DFT results

[r2SCAN] chalcopyrite CdSiAs2 (No. 122): ionisation energy of a hydrogen-like donor = 5.6 meV, a_B* of a hydrogen-like donor = 92.3 Å, static permittivity ε_s in the screened Coulomb potential of a point charge = 13.9